We ran LDA on a Ge-for-Ga substitution in Al₃GaO₆ [Cm, monoclinic] (1/4 substitution) and found that its net spin magnetisation per cell is 0.926 μB and its maximum site-projected spin moment is 0.300 μB.